Simulation summary

| Crystal | Case | Functional | Remark | Result |
|---|---|---|---|---|
| (110) face of tungsten with a half monolayer of atomic oxygen adsorbed in threefold hollow positions (2×1 periodicity) | inhibitor layer of (dimethylamino)trimethylsilane (bound by SiMe3(NMe2) → SiC3H9* + C2H6N*), supercell area of 1.70 nm² | r2SCAN+rVV10 | this method missed its lab check on layers' densities and losses; sensitive to the site | saturation coverage θ$_{sat}$ (filled until no sites remain or further molecules gain over 0.8 eV less than the first) 1.2 molecules per nm² |
| amorphous HfO2 with 6.7 OH per nm² | inhibitor layer of acetic acid (bound by AcOH + OH* → C2H3O2* + H2O), 1.19 nm² cell | ωB97M-V//r2SCAN+rVV10 | r2SCAN+rVV10 missed its lab check on layers' densities and losses; one patch of a glass that a learned potential made | saturation coverage θ$_{sat}$ (filled until no sites remain or further molecules gain over 1.0 eV less than the first) 6.7 molecules per nm² |